Compound	System	Method	Remark	n/N_D
Cl-doped SnO₂ (P42/mnm, 3.12% of O sites substituted, 1.7×10²¹ cm⁻³)	neutral dopants in a periodic supercell, undoped r2SCAN lattice parameters, C_2v site symmetry, without SOC	r²SCAN	not checked against measurements; another form is close in energy, and other methods may prefer it	1